Calculations on the Ru-O pair (Ru on Cu's site and interstitial O) in Cu (Fm-3m) (108-site supercell, 3.09 Å apart, sharing 3 host neighbours, O beside 6 Cu) with PBEsol on rescaled r²SCAN geometries (remark: not checked against measurements) yield a binding energy of the complex (positive if association is favoured) of -0.118 eV.